Simulation summary

hexagonal perovskite Ta4Ba5O15 | r²SCAN | net magnetization 0.00 μB per atom